Computed values

compound; space group; theory; energy of formation [eV/atom]
C8H18N2S; P-1; r2SCAN+rVV10; -0.10